First-principles data

compound; case; functional; remark; result
cubic BAs; Hᵢ–Be_B complex, charge 0; r²SCAN; "such values missed their lab check; one k-point can split like atoms by about 0.3 eV"; "initial-state As 3d BE shift vs. pristine bulk (one atom at 2.0 Å from the defect center, lower-valued of 2 distinct environments there) -0.22 eV; initial-state As 3d core-level shift (CLS, binding-energy scale) from pristine bulk for one atom in the shell 2.0 Å from the defect center, higher in value of the shell's 2 site classes 0.53 eV; As 3d ΔBE (initial state, defective minus perfect crystal, 2-atom average at 2.5 Å from the defect center) -0.55 eV; As 3d ΔBE (initial state, defective minus perfect crystal, 2-atom average at 3.5 Å from the defect center) 0.08 eV; initial-state shift in As 3d core-electron binding energy (ΔCEBE) from its perfect-crystal value, for a single atom 5.0 Å from the defect center 0.16 eV"
GaAs; V_Ga–Mg_Ga complex, charge -2; r²SCAN; "such values missed their lab check; one k-point can split like atoms by about 0.3 eV"; "initial-state shift in As 3d core-electron binding energy (ΔCEBE) from its perfect-crystal value, for a single atom 1.5 Å from the defect center -0.26 eV; As 3d ΔBE (initial state, defective minus perfect crystal, 2-atom average at 2.9 Å from the defect center) -1.15 eV; As 3d ΔBE (initial state, defective minus perfect crystal, 2-atom average at 3.3 Å from the defect center) -0.95 eV; initial-state shift in As 3d core-electron binding energy (ΔCEBE) from its perfect-crystal value, for a single atom 3.7 Å from the defect center 0.17 eV; initial-state shift in As 3d core-electron binding energy (ΔCEBE) from its perfect-crystal value, for a single atom 4.3 Å from the defect center -0.69 eV"